Simulation summary

[PET-MAD-S 1.6 (machine-learned potential)] AgGa3Al in P63mc: bulk elastic modulus = 70 GPa
[r²SCAN] Cs2PtH4 in P42/mnm, (100) surface, 12.2 Å film: electron affinity = 1.00 eV
[PBEsol] ordered In0.5Al0.25Ga0.25Se in No. 1: E_f = -0.54 eV atom⁻¹
[r²SCAN] MgHf2S4 in No. 12: cell volume per atom = 19.7 A^3/atom